Calculated properties

GFN1-xTB (tight binding) gives Al4GaBP6 [No. 156] (remark: without LO-TO splitting) a highest Γ-point phonon frequency of 638 cm⁻¹.
HSE03 gives In5CuNi2 [No. 44] an electronic density of states near the Fermi level (within about 0.2 eV) of 0.376 states/eV per atom.
SCAN predicts that NiRhSr2Si2 [No. 115] has an electronic density of states near the Fermi level (within about 0.2 eV) of 0.628 states/eV per atom.
SevenNet-l3i5+D3(BJ) (machine-learned potential) gives mercuric bromide (HgBr2) [No. 36] (at 1.5 GPa) (remark: without LO-TO splitting) a highest Γ-point phonon frequency of 199 cm⁻¹.
SevenNet-0 (machine-learned potential) predicts that Nb2Ca3O8 [No. 166] has an E_form of -2.84 eV/atom.
HSEsol gives NiNb7 [No. 166] a calculated bandgap energy of 0.00 eV.
HSE12 predicts that AgLi2AsSeS3 [No. 8] (+2.4% (100) biaxial strain) has a calculated Eg^dir of 3.096 eV.
DFT-PBEsol predicts that HgAlBSnO6 [R3] has an E_form of -1.76 eV/atom.